First-principles data

- Sb3AsN4O4 (P1): DFT-LDA electron band mass 0.46 m0
- FrCsPtH2 (Cmcm): HLE17 electron band mass 0.43 m0
- TaSbO5 (P4/n): r²SCAN+D3(BJ)-ATM electron band mass 0.55 m0
- AgKTe (P-6m2): HSE electron band mass 0.13 m0